Relaxed structures from a DFT study of these cases:
- a 2-atom Ru cluster on α-cristobalite SiO2(101) with 4.9 Cl per nm²
- a single Ru adatom on α-cristobalite SiO2(101) with 4.9 Cl per nm²
- a 3-atom Ru cluster on α-cristobalite SiO2(101) with 4.9 Cl per nm²
- a 4-atom Ru cluster on α-cristobalite SiO2(101) with 4.9 Cl per nm²
- a 5-atom Ru cluster on α-cristobalite SiO2(101) with 4.9 Cl per nm²
- a 6-atom Ru cluster on α-cristobalite SiO2(101) with 4.9 Cl per nm²

They can include metastable forms and reference structures, such as a clean host or a free molecule. Learned potentials proposed many of the starting structures, and made any amorphous part.

A slab (Cl8H8O56Ru3Si32, net moment 8 μB), relaxed in r2SCAN+rVV10 with the first 40 atoms held:
107
Lattice="12.8567 0 0 -2.0524 12.6918 0 0 0 27.2" pbc="T T F"
H 7.08 2.814 2
H 3.353 5.987 2
H -0.375 9.16 2
H 8.755 12.333 2
H 1.73 0.184 2.474
H 10.859 3.357 2.474
H 7.132 6.53 2.474
H 3.405 9.703 2.474
O 5.86 1.102 3.332
O 2.133 4.275 3.332
O 11.262 7.448 3.332
O 7.535 10.621 3.332
Si 6.589 2.542 3.355
Si 2.862 5.715 3.355
Si -0.866 8.888 3.355
Si 8.264 12.061 3.355
Si 2.254 0.294 3.843
O 9.267 0.518 3.774
Si 11.383 3.467 3.843
O 5.539 3.691 3.774
Si 7.656 6.64 3.843
O 1.812 6.864 3.774
Si 3.929 9.813 3.843
O 10.941 10.037 3.774
O 0 2.816 3.898
O 9.129 5.989 3.898
O 5.402 9.162 3.898
O 1.675 12.335 3.898
Si 5.232 0.017 4.345
O 2.383 1.84 4.29
Si 1.505 3.19 4.345
O 11.512 5.013 4.29
Si 10.634 6.363 4.345
O 7.785 8.186 4.29
Si 6.907 9.536 4.345
O 4.058 11.359 4.29
O 7.806 2.578 4.414
O 4.078 5.75 4.414
O 0.351 8.923 4.414
O 9.48 12.096 4.414
Si 9.103 1.719 4.843
Si 5.376 4.891 4.844
Si 1.649 8.065 4.846
Si 10.779 11.237 4.843
O 10.408 2.674 4.867
O 6.679 5.848 4.866
O 2.954 9.019 4.866
O -0.775 12.194 4.867
O 5.263 0.66 5.831
O 1.549 3.804 5.835
O 10.663 6.987 5.844
O 6.929 10.172 5.83
O 8.899 1.114 6.322
O 5.183 4.283 6.324
O 1.443 7.479 6.333
O 10.589 10.62 6.321
Si 4.763 0.372 7.339
Si 1.038 3.556 7.342
Si 6.427 9.899 7.338
O 2.001 11.608 7.324
O 0.291 2.128 7.414
O 9.428 5.281 7.371
Si 10.177 6.71 7.361
O 5.728 8.447 7.378
O -0.007 4.722 7.721
O 11.037 0.601 7.787
Si 9.564 1.264 7.788
O 3.707 1.502 7.806
O 7.314 3.775 7.816
Si 5.839 4.431 7.794
O 3.595 6.963 7.773
Si 2.115 7.608 7.799
O 9.14 7.864 7.823
O -0.134 10.141 7.815
Si -1.609 10.796 7.788
O 5.379 11.038 7.784
O 9.714 2.817 8.206
O 5.983 5.986 8.208
O 2.257 9.161 8.236
O -1.454 12.354 8.169
Si 12.517 0.961 8.324
Si 8.803 4.141 8.323
Si 5.074 7.311 8.315
O 7.686 9.975 8.345
Si 1.36 10.492 8.298
O 6.005 0.43 8.368
O 2.288 3.619 8.361
O 11.414 6.747 8.398
O 8.611 0.493 8.831
Si 3.559 2.745 8.836
O 4.887 3.656 8.833
Si -0.14 5.903 8.824
O 1.195 6.792 8.833
Si 8.967 9.124 8.815
O 10.27 10.059 8.834
Si 5.238 12.263 8.835
Cl 8.769 4.788 10.239
Cl 4.987 7.933 10.236
Cl 1.41 11.328 10.172
Cl 12.432 1.48 10.273
Cl -0.334 4.957 10.624
Cl 3.268 2.114 10.728
Cl 8.605 8.512 10.733
Cl 4.987 11.586 10.715
Ru 0.455 9.314 11.466
Ru 11.067 8.546 11.602
Ru -0.001 7.11 12.222

A slab (Cl8H8O56Ru3Si32, net moment 8 μB), relaxed in r2SCAN+rVV10 with the first 40 atoms held:
107
Lattice="12.8567 0 0 -2.0524 12.6918 0 0 0 27.2" pbc="T T F"
H 7.08 2.814 2
H 3.353 5.987 2
H -0.375 9.16 2
H 8.755 12.333 2
H 1.73 0.184 2.474
H 10.859 3.357 2.474
H 7.132 6.53 2.474
H 3.405 9.703 2.474
O 5.86 1.102 3.332
O 2.133 4.275 3.332
O 11.262 7.448 3.332
O 7.535 10.621 3.332
Si 6.589 2.542 3.355
Si 2.862 5.715 3.355
Si -0.866 8.888 3.355
Si 8.264 12.061 3.355
Si 2.254 0.294 3.843
O 9.267 0.518 3.774
Si 11.383 3.467 3.843
O 5.539 3.691 3.774
Si 7.656 6.64 3.843
O 1.812 6.864 3.774
Si 3.929 9.813 3.843
O 10.941 10.037 3.774
O 0 2.816 3.898
O 9.129 5.989 3.898
O 5.402 9.162 3.898
O 1.675 12.335 3.898
Si 5.232 0.017 4.345
O 2.383 1.84 4.29
Si 1.505 3.19 4.345
O 11.512 5.013 4.29
Si 10.634 6.363 4.345
O 7.785 8.186 4.29
Si 6.907 9.536 4.345
O 4.058 11.359 4.29
O 7.806 2.578 4.414
O 4.078 5.75 4.414
O 0.351 8.923 4.414
O 9.48 12.096 4.414
Si 9.103 1.719 4.842
Si 5.376 4.892 4.843
Si 1.648 8.064 4.845
Si 10.779 11.238 4.843
O 10.407 2.674 4.866
O 6.679 5.848 4.865
O 2.952 9.02 4.866
O -0.774 12.193 4.866
O 5.267 0.658 5.831
O 1.541 3.809 5.835
O 10.665 6.991 5.837
O 6.933 10.164 5.835
O 8.902 1.115 6.322
O 5.178 4.286 6.323
O 1.444 7.471 6.329
O 10.589 10.631 6.325
Si 4.758 0.393 7.338
Si 1.03 3.575 7.347
Si 6.417 9.905 7.34
O 1.974 11.64 7.337
O 0.286 2.144 7.412
O 9.425 5.297 7.382
Si 10.171 6.727 7.35
O 5.69 8.467 7.38
O 0 4.749 7.737
O 11.034 0.613 7.801
Si 9.561 1.276 7.789
O 3.712 1.537 7.783
O 7.309 3.787 7.807
Si 5.835 4.446 7.791
O 3.576 6.958 7.8
Si 2.1 7.615 7.801
O 9.127 7.887 7.78
O -0.148 10.145 7.835
Si -1.621 10.809 7.797
O 5.381 11.062 7.771
O 9.71 2.832 8.195
O 5.981 6.004 8.191
O 2.257 9.178 8.201
O -1.466 12.365 8.183
Si 12.514 0.983 8.333
Si 8.796 4.151 8.323
Si 5.06 7.319 8.319
Si 1.353 10.501 8.288
O 5.995 0.44 8.374
O 2.283 3.634 8.364
O 11.406 6.79 8.383
O 7.664 9.966 8.367
O 8.601 0.515 8.833
Si 3.558 2.764 8.832
O 4.882 3.682 8.837
Si -0.163 5.927 8.843
O 1.157 6.851 8.85
Si 8.96 9.12 8.804
O 10.26 10.06 8.837
Si 5.234 12.278 8.831
Cl 8.74 4.774 10.245
Cl 5 7.934 10.243
Cl 1.391 11.247 10.2
Cl 12.44 1.538 10.271
Cl 3.277 2.091 10.709
Cl -0.428 5.114 10.659
Cl 8.654 8.434 10.708
Cl 4.983 11.585 10.706
Ru 0.347 9.36 11.571
Ru 11.055 8.335 11.686
Ru -0.202 7.986 13.394

A slab (Cl8H8O56Ru3Si32, net moment 8 μB), relaxed in r2SCAN+rVV10 with the first 40 atoms held:
107
Lattice="12.8567 0 0 -2.0524 12.6918 0 0 0 27.2" pbc="T T F"
H 7.08 2.814 2
H 3.353 5.987 2
H -0.375 9.16 2
H 8.755 12.333 2
H 1.73 0.184 2.474
H 10.859 3.357 2.474
H 7.132 6.53 2.474
H 3.405 9.703 2.474
O 5.86 1.102 3.332
O 2.133 4.275 3.332
O 11.262 7.448 3.332
O 7.535 10.621 3.332
Si 6.589 2.542 3.355
Si 2.862 5.715 3.355
Si -0.866 8.888 3.355
Si 8.264 12.061 3.355
Si 2.254 0.294 3.843
O 9.267 0.518 3.774
Si 11.383 3.467 3.843
O 5.539 3.691 3.774
Si 7.656 6.64 3.843
O 1.812 6.864 3.774
Si 3.929 9.813 3.843
O 10.941 10.037 3.774
O 0 2.816 3.898
O 9.129 5.989 3.898
O 5.402 9.162 3.898
O 1.675 12.335 3.898
Si 5.232 0.017 4.345
O 2.383 1.84 4.29
Si 1.505 3.19 4.345
O 11.512 5.013 4.29
Si 10.634 6.363 4.345
O 7.785 8.186 4.29
Si 6.907 9.536 4.345
O 4.058 11.359 4.29
O 7.806 2.578 4.414
O 4.078 5.75 4.414
O 0.351 8.923 4.414
O 9.48 12.096 4.414
Si 9.103 1.718 4.845
Si 5.376 4.892 4.843
Si 1.649 8.065 4.843
Si 10.778 11.239 4.843
O 10.407 2.674 4.866
O 6.68 5.847 4.866
O 2.953 9.02 4.866
O -0.774 12.193 4.867
O 5.259 0.645 5.833
O 1.54 3.832 5.831
O 10.669 6.987 5.835
O 6.938 10.164 5.836
O 8.912 1.111 6.326
O 5.176 4.286 6.322
O 1.452 7.459 6.324
O 10.576 10.645 6.33
Si 4.773 0.384 7.35
O 0.326 2.101 7.333
Si 1.044 3.552 7.339
Si 10.173 6.716 7.345
Si 6.434 9.902 7.347
O 9.442 5.279 7.385
O 5.707 8.462 7.378
O 2.001 11.632 7.398
O 11.044 0.618 7.809
Si 9.56 1.265 7.8
O 3.723 1.531 7.781
O 7.313 3.781 7.793
Si 5.84 4.442 7.787
O -0.012 4.684 7.797
O 3.589 6.954 7.801
Si 2.114 7.611 7.791
O 9.121 7.865 7.769
O -0.13 10.137 7.778
Si -1.607 10.783 7.793
O 5.4 11.055 7.786
O 9.714 2.821 8.2
O 5.992 5.998 8.19
O 2.258 9.164 8.204
O -1.473 12.337 8.224
Si 12.538 0.974 8.283
Si 8.796 4.137 8.321
Si 5.075 7.317 8.319
Si 1.35 10.489 8.327
O 6.029 0.464 8.355
O 2.285 3.606 8.367
O 11.422 6.785 8.364
O 7.691 9.95 8.364
O 8.611 0.501 8.844
Si 3.572 2.749 8.835
O 4.885 3.682 8.836
Si -0.158 5.917 8.838
O 1.164 6.835 8.833
Si 8.978 9.096 8.804
O 10.312 9.987 8.833
Si 5.238 12.271 8.846
Cl 12.543 1.736 10.19
Cl 8.727 4.745 10.247
Cl 5.026 7.935 10.242
Cl 1.245 11.091 10.25
Cl 3.306 2.069 10.711
Cl -0.44 5.266 10.722
Cl 8.712 8.314 10.68
Cl 4.908 11.582 10.701
Ru 11.153 0.096 11.565
Ru 8.344 10.56 11.889
Ru 7.857 12.215 13.491

A slab (Cl8H8O56Ru3Si32, net moment 2 μB), relaxed in r2SCAN+rVV10 with the first 40 atoms held:
107
Lattice="12.8567 0 0 -2.0524 12.6918 0 0 0 27.2" pbc="T T F"
H 7.08 2.814 2
H 3.353 5.987 2
H -0.375 9.16 2
H 8.755 12.333 2
H 1.73 0.184 2.474
H 10.859 3.357 2.474
H 7.132 6.53 2.474
H 3.405 9.703 2.474
O 5.86 1.102 3.332
O 2.133 4.275 3.332
O 11.262 7.448 3.332
O 7.535 10.621 3.332
Si 6.589 2.542 3.355
Si 2.862 5.715 3.355
Si -0.866 8.888 3.355
Si 8.264 12.061 3.355
Si 2.254 0.294 3.843
O 9.267 0.518 3.774
Si 11.383 3.467 3.843
O 5.539 3.691 3.774
Si 7.656 6.64 3.843
O 1.812 6.864 3.774
Si 3.929 9.813 3.843
O 10.941 10.037 3.774
O 0 2.816 3.898
O 9.129 5.989 3.898
O 5.402 9.162 3.898
O 1.675 12.335 3.898
Si 5.232 0.017 4.345
O 2.383 1.84 4.29
Si 1.505 3.19 4.345
O 11.512 5.013 4.29
Si 10.634 6.363 4.345
O 7.785 8.186 4.29
Si 6.907 9.536 4.345
O 4.058 11.359 4.29
O 7.806 2.578 4.414
O 4.078 5.75 4.414
O 0.351 8.923 4.414
O 9.48 12.096 4.414
Si 1.651 8.07 4.834
Si 10.775 11.236 4.842
Si 9.115 1.712 4.852
O 10.395 2.695 4.857
Si 5.373 4.891 4.851
O 6.681 5.843 4.87
O 2.955 9.022 4.866
O -0.772 12.182 4.855
O 5.265 0.672 5.825
O 1.495 3.897 5.797
O 6.923 10.161 5.837
O 10.64 6.954 5.853
O 9.041 1.053 6.322
O 1.46 7.489 6.326
O 10.575 10.577 6.296
O 5.164 4.321 6.354
Si 4.742 0.469 7.335
Si 0.965 3.668 7.305
O 0.256 2.249 7.381
Si 10.113 6.872 7.37
Si 6.444 10.016 7.368
O 1.933 11.744 7.405
O 5.723 8.576 7.521
O 9.264 5.519 7.598
O 3.694 1.643 7.717
O -0.024 4.883 7.742
O 9.163 8.128 7.693
Si -1.597 10.892 7.731
O 5.42 11.21 7.74
Si 9.684 1.349 7.794
Si 5.778 4.499 7.841
O 3.592 7.052 7.823
Si 2.129 7.727 7.774
O -0.149 10.147 7.788
O 9.719 2.972 7.93
O 7.246 3.833 7.895
O -1.376 12.455 7.916
O 11.138 0.744 8.038
O 2.29 9.287 8.147
O 5.946 6.054 8.243
O 2.268 3.817 8.267
Si 8.76 4.181 8.314
Si 1.317 10.563 8.304
O 5.982 0.558 8.366
O 11.368 6.929 8.395
Si 5.064 7.398 8.39
O 7.696 10.148 8.379
Si -0.142 1.088 8.511
Si 3.46 2.863 8.736
O 8.592 0.715 8.821
Si -0.167 6.101 8.772
O 1.145 7.021 8.841
Si 8.998 9.297 8.804
Si 5.259 12.431 8.794
O 4.809 3.732 8.898
O 10.302 10.233 8.861
Cl 4.957 7.932 10.338
Cl 1.239 11.136 10.25
Cl 8.763 4.439 10.392
Cl 2.833 2.099 10.569
Cl 8.726 8.466 10.628
Ru 0.452 1.366 10.653
Cl 5.016 11.723 10.673
Ru 12.013 3.263 10.804
Cl -0.347 5.562 10.783
Ru 10.032 2.488 11.06
Cl 11.295 0.542 11.454

A slab (Cl8H8O56Ru3Si32, net moment 8 μB), relaxed in PBEsol with the first 40 atoms held:
107
Lattice="12.8567 0 0 -2.0524 12.6918 0 0 0 27.2" pbc="T T F"
H 7.08 2.814 2
H 3.353 5.987 2
H -0.375 9.16 2
H 8.755 12.333 2
H 1.73 0.184 2.474
H 10.859 3.357 2.474
H 7.132 6.53 2.474
H 3.405 9.703 2.474
O 5.86 1.102 3.332
O 2.133 4.275 3.332
O 11.262 7.448 3.332
O 7.535 10.621 3.332
Si 6.589 2.542 3.355
Si 2.862 5.715 3.355
Si -0.866 8.888 3.355
Si 8.264 12.061 3.355
Si 2.254 0.294 3.843
O 9.267 0.518 3.774
Si 11.383 3.467 3.843
O 5.539 3.691 3.774
Si 7.656 6.64 3.843
O 1.812 6.864 3.774
Si 3.929 9.813 3.843
O 10.941 10.037 3.774
O 0 2.816 3.898
O 9.129 5.989 3.898
O 5.402 9.162 3.898
O 1.675 12.335 3.898
Si 5.232 0.017 4.345
O 2.383 1.84 4.29
Si 1.505 3.19 4.345
O 11.512 5.013 4.29
Si 10.634 6.363 4.345
O 7.785 8.186 4.29
Si 6.907 9.536 4.345
O 4.058 11.359 4.29
O 7.806 2.578 4.414
O 4.078 5.75 4.414
O 0.351 8.923 4.414
O 9.48 12.096 4.414
Si 9.106 1.718 4.855
O 10.414 2.676 4.882
Si 5.379 4.891 4.856
O 6.686 5.85 4.882
Si 1.652 8.065 4.857
O 2.959 9.022 4.882
Si 10.782 11.237 4.855
O -0.769 12.196 4.882
O 5.257 0.637 5.85
O 1.545 3.804 5.847
O 6.931 10.166 5.843
O 10.659 6.979 5.857
O 8.902 1.119 6.345
O 5.183 4.288 6.346
O 10.591 10.63 6.344
O 1.447 7.479 6.353
Si 4.759 0.371 7.369
O 0.286 2.127 7.432
Si 1.036 3.557 7.364
O 9.416 5.283 7.414
Si 10.174 6.711 7.384
O 5.709 8.45 7.401
Si 6.422 9.9 7.357
O 1.981 11.614 7.406
O 11.038 0.591 7.832
Si 9.565 1.268 7.82
O 3.705 1.521 7.812
Si 5.839 4.439 7.825
O -0.015 4.722 7.758
O 3.594 6.945 7.822
Si 2.117 7.61 7.828
O 9.138 7.876 7.845
Si -1.613 10.809 7.822
O 5.368 11.049 7.794
O 7.311 3.759 7.855
O -0.144 10.125 7.862
O 6.003 5.995 8.249
O -1.436 12.366 8.222
O 9.726 2.822 8.253
O 2.272 9.164 8.273
O 6.004 0.452 8.404
Si 12.519 0.971 8.373
O 2.282 3.63 8.396
Si 8.797 4.141 8.378
O 11.412 6.761 8.43
Si 5.075 7.314 8.363
O 7.67 9.98 8.385
Si 1.346 10.482 8.375
O 8.613 0.499 8.875
Si 3.559 2.749 8.867
O 4.885 3.674 8.88
Si -0.142 5.909 8.863
O 1.195 6.804 8.877
Si 8.962 9.129 8.854
O 10.254 10.088 8.876
Si 5.234 12.266 8.864
Cl 12.445 1.518 10.318
Cl 8.761 4.769 10.302
Cl 5.009 7.934 10.287
Cl 1.384 11.253 10.285
Cl -0.328 4.988 10.686
Cl 4.974 11.583 10.745
Cl 3.273 2.093 10.754
Cl 8.586 8.517 10.782
Ru 0.304 9.306 11.434
Ru 10.934 8.537 11.662
Ru -0.115 7.107 12.197

A slab (Cl8H8O56Ru3Si32, net moment 8 μB), relaxed in rev-vdW-DF2 with the first 40 atoms held:
107
Lattice="12.8567 0 0 -2.0524 12.6918 0 0 0 27.2" pbc="T T F"
H 7.08 2.814 2
H 3.353 5.987 2
H -0.375 9.16 2
H 8.755 12.333 2
H 1.73 0.184 2.474
H 10.859 3.357 2.474
H 7.132 6.53 2.474
H 3.405 9.703 2.474
O 5.86 1.102 3.332
O 2.133 4.275 3.332
O 11.262 7.448 3.332
O 7.535 10.621 3.332
Si 6.589 2.542 3.355
Si 2.862 5.715 3.355
Si -0.866 8.888 3.355
Si 8.264 12.061 3.355
Si 2.254 0.294 3.843
O 9.267 0.518 3.774
Si 11.383 3.467 3.843
O 5.539 3.691 3.774
Si 7.656 6.64 3.843
O 1.812 6.864 3.774
Si 3.929 9.813 3.843
O 10.941 10.037 3.774
O 0 2.816 3.898
O 9.129 5.989 3.898
O 5.402 9.162 3.898
O 1.675 12.335 3.898
Si 5.232 0.017 4.345
O 2.383 1.84 4.29
Si 1.505 3.19 4.345
O 11.512 5.013 4.29
Si 10.634 6.363 4.345
O 7.785 8.186 4.29
Si 6.907 9.536 4.345
O 4.058 11.359 4.29
O 7.806 2.578 4.414
O 4.078 5.75 4.414
O 0.351 8.923 4.414
O 9.48 12.096 4.414
Si 9.104 1.715 4.861
O 10.415 2.675 4.892
Si 5.377 4.887 4.862
O 6.687 5.849 4.892
Si 1.65 8.061 4.864
O 2.961 9.021 4.892
Si 10.78 11.233 4.861
O -0.767 12.195 4.892
O 5.261 0.664 5.844
O 1.55 3.811 5.846
O 6.929 10.174 5.844
O 10.661 6.994 5.855
O 8.891 1.101 6.346
O 5.172 4.269 6.348
O 10.581 10.605 6.345
O 1.434 7.465 6.357
Si 4.747 0.388 7.359
O 0.281 2.128 7.437
Si 1.025 3.567 7.361
O 9.414 5.282 7.401
Si 10.16 6.724 7.379
O 5.702 8.451 7.403
Si 6.409 9.91 7.357
O 1.978 11.617 7.358
O -0.034 4.74 7.73
O 11.042 0.561 7.817
Si 9.569 1.251 7.818
O 3.677 1.525 7.812
O 7.316 3.733 7.84
Si 5.844 4.421 7.823
O 3.591 6.915 7.814
Si 2.116 7.596 7.831
O 9.105 7.882 7.831
Si -1.607 10.783 7.819
O 5.345 11.057 7.789
O -0.136 10.092 7.853
O 9.748 2.813 8.235
O 6.019 5.984 8.231
O -1.419 12.348 8.199
O 2.291 9.159 8.259
Si 1.362 10.48 8.338
O 5.984 0.463 8.411
Si 12.525 0.95 8.363
O 2.267 3.651 8.404
Si 8.806 4.127 8.363
O 11.392 6.784 8.439
Si 5.076 7.297 8.355
O 7.658 10 8.393
O 8.607 0.498 8.881
Si 3.541 2.757 8.875
O 4.882 3.667 8.886
Si -0.164 5.911 8.858
O 1.175 6.815 8.89
Si 8.945 9.133 8.854
O 10.262 10.065 8.884
Si 5.218 12.272 8.87
Cl 1.384 11.273 10.244
Cl 12.435 1.467 10.324
Cl 8.753 4.757 10.295
Cl 4.989 7.902 10.292
Cl -0.373 4.982 10.671
Cl 3.248 2.098 10.768
Cl 8.588 8.492 10.78
Cl 4.961 11.573 10.753
Ru 0.372 9.313 11.588
Ru 10.979 8.552 11.823
Ru -0.058 7.139 12.445

A slab (Cl8H8O56Ru3Si32, net moment 8 μB), relaxed in PBEsol with the first 40 atoms held:
107
Lattice="12.8567 0 0 -2.0524 12.6918 0 0 0 27.2" pbc="T T F"
H 7.08 2.814 2
H 3.353 5.987 2
H -0.375 9.16 2
H 8.755 12.333 2
H 1.73 0.184 2.474
H 10.859 3.357 2.474
H 7.132 6.53 2.474
H 3.405 9.703 2.474
O 5.86 1.102 3.332
O 2.133 4.275 3.332
O 11.262 7.448 3.332
O 7.535 10.621 3.332
Si 6.589 2.542 3.355
Si 2.862 5.715 3.355
Si -0.866 8.888 3.355
Si 8.264 12.061 3.355
Si 2.254 0.294 3.843
O 9.267 0.518 3.774
Si 11.383 3.467 3.843
O 5.539 3.691 3.774
Si 7.656 6.64 3.843
O 1.812 6.864 3.774
Si 3.929 9.813 3.843
O 10.941 10.037 3.774
O 0 2.816 3.898
O 9.129 5.989 3.898
O 5.402 9.162 3.898
O 1.675 12.335 3.898
Si 5.232 0.017 4.345
O 2.383 1.84 4.29
Si 1.505 3.19 4.345
O 11.512 5.013 4.29
Si 10.634 6.363 4.345
O 7.785 8.186 4.29
Si 6.907 9.536 4.345
O 4.058 11.359 4.29
O 7.806 2.578 4.414
O 4.078 5.75 4.414
O 0.351 8.923 4.414
O 9.48 12.096 4.414
Si 9.107 1.718 4.855
O 10.414 2.676 4.882
Si 5.379 4.891 4.856
O 6.686 5.849 4.882
Si 1.652 8.063 4.858
O 2.958 9.023 4.882
Si 10.782 11.238 4.855
O -0.768 12.195 4.882
O 5.263 0.643 5.847
O 1.537 3.805 5.847
O 10.661 6.985 5.848
O 6.935 10.155 5.85
O 8.904 1.119 6.346
O 5.178 4.29 6.346
O 10.589 10.637 6.348
O 1.448 7.475 6.353
Si 4.759 0.392 7.366
O 0.281 2.143 7.443
Si 1.031 3.576 7.369
O 9.421 5.295 7.421
Si 10.171 6.727 7.372
O 5.683 8.462 7.41
Si 6.418 9.902 7.364
O 1.968 11.64 7.406
O 11.035 0.601 7.843
Si 9.563 1.279 7.822
O 3.708 1.545 7.798
O 7.31 3.772 7.843
Si 5.837 4.448 7.823
O -0.006 4.752 7.767
O 3.577 6.944 7.849
Si 2.102 7.617 7.835
O 9.12 7.892 7.799
Si -1.621 10.816 7.828
O 5.376 11.066 7.789
O -0.152 10.13 7.875
O 9.725 2.834 8.246
O 5.997 6.005 8.241
O -1.449 12.372 8.233
O 2.27 9.179 8.254
O 5.999 0.459 8.407
Si 12.515 0.988 8.384
O 2.283 3.647 8.396
Si 8.794 4.151 8.377
O 11.409 6.81 8.408
Si 5.063 7.319 8.373
O 7.656 9.969 8.412
Si 1.345 10.495 8.359
Si 8.961 9.118 8.842
O 8.606 0.517 8.879
Si 3.557 2.764 8.865
O 4.886 3.686 8.883
Si -0.167 5.931 8.879
O 1.157 6.859 8.898
O 10.257 10.073 8.88
Si 5.234 12.277 8.865
Cl 12.446 1.55 10.323
Cl 8.733 4.762 10.304
Cl 5.021 7.933 10.3
Cl 1.368 11.194 10.298
Cl 3.273 2.083 10.743
Cl -0.447 5.156 10.714
Cl 4.97 11.586 10.742
Cl 8.684 8.427 10.763
Ru 0.241 9.445 11.651
Ru 10.967 8.405 11.788
Ru -0.292 8.088 13.485

A slab (Cl8H8O56Ru3Si32, net moment 8 μB), relaxed in rev-vdW-DF2 with the first 40 atoms held:
107
Lattice="12.8567 0 0 -2.0524 12.6918 0 0 0 27.2" pbc="T T F"
H 7.08 2.814 2
H 3.353 5.987 2
H -0.375 9.16 2
H 8.755 12.333 2
H 1.73 0.184 2.474
H 10.859 3.357 2.474
H 7.132 6.53 2.474
H 3.405 9.703 2.474
O 5.86 1.102 3.332
O 2.133 4.275 3.332
O 11.262 7.448 3.332
O 7.535 10.621 3.332
Si 6.589 2.542 3.355
Si 2.862 5.715 3.355
Si -0.866 8.888 3.355
Si 8.264 12.061 3.355
Si 2.254 0.294 3.843
O 9.267 0.518 3.774
Si 11.383 3.467 3.843
O 5.539 3.691 3.774
Si 7.656 6.64 3.843
O 1.812 6.864 3.774
Si 3.929 9.813 3.843
O 10.941 10.037 3.774
O 0 2.816 3.898
O 9.129 5.989 3.898
O 5.402 9.162 3.898
O 1.675 12.335 3.898
Si 5.232 0.017 4.345
O 2.383 1.84 4.29
Si 1.505 3.19 4.345
O 11.512 5.013 4.29
Si 10.634 6.363 4.345
O 7.785 8.186 4.29
Si 6.907 9.536 4.345
O 4.058 11.359 4.29
O 7.806 2.578 4.414
O 4.078 5.75 4.414
O 0.351 8.923 4.414
O 9.48 12.096 4.414
Si 9.105 1.715 4.861
O 10.415 2.675 4.892
Si 5.377 4.888 4.861
O 6.687 5.849 4.892
Si 1.65 8.06 4.864
O 2.96 9.021 4.892
Si 10.78 11.234 4.861
O -0.767 12.194 4.892
O 5.266 0.663 5.843
O 1.542 3.814 5.847
O 10.664 6.997 5.849
O 6.934 10.169 5.848
O 8.893 1.099 6.346
O 5.168 4.27 6.347
O 10.58 10.614 6.349
O 1.436 7.458 6.355
Si 4.747 0.398 7.358
O 0.28 2.136 7.436
Si 1.021 3.58 7.366
O 9.42 5.289 7.407
Si 10.161 6.733 7.37
O 5.685 8.458 7.403
Si 6.407 9.909 7.361
O 1.968 11.632 7.364
O 11.041 0.567 7.826
Si 9.569 1.256 7.82
O 3.681 1.541 7.8
O 7.317 3.74 7.828
Si 5.843 4.426 7.82
O -0.028 4.754 7.753
O 3.582 6.913 7.829
Si 2.107 7.598 7.833
O 9.096 7.892 7.796
Si -1.614 10.79 7.825
O 5.351 11.066 7.786
O -0.143 10.095 7.861
O 9.747 2.819 8.229
O 6.018 5.991 8.224
O 2.293 9.166 8.241
O -1.427 12.353 8.214
Si 1.36 10.483 8.328
O 5.981 0.464 8.415
Si 12.524 0.964 8.37
O 2.269 3.658 8.405
Si 8.804 4.131 8.361
O 11.393 6.817 8.422
Si 5.07 7.3 8.358
O 7.647 9.988 8.412
Si 8.945 9.121 8.845
O 8.603 0.509 8.884
Si 3.542 2.765 8.872
O 4.885 3.675 8.887
Si -0.179 5.928 8.88
O 1.155 6.851 8.902
O 10.261 10.057 8.888
Si 5.218 12.278 8.87
Cl 12.437 1.509 10.322
Cl 8.729 4.743 10.297
Cl 5.002 7.905 10.296
Cl 1.375 11.218 10.26
Cl -0.45 5.122 10.711
Cl 3.256 2.082 10.758
Cl 8.646 8.42 10.762
Cl 4.959 11.573 10.752
Ru 0.307 9.411 11.722
Ru 10.99 8.412 11.877
Ru -0.241 8.041 13.569
